Simulation summary

Q: What does DFT-PBE give for EuPbTe2 (R-3m) (+0.8% uniaxial strain along [0001])?
A: The volume per atom is 35.7 Å^3/atom.

Task: estimate the DFT-PBEsol result for C2MoSi (P6_3mc) (ε_biax = -1% in the (10-10) plane).
Answer: density of states within about 0.2 eV of the Fermi energy 0.346 states/eV per atom, strain energy Es 3.171 meV/atom and mean in-plane stress σ∥ (positive = tensile) -4.314 GPa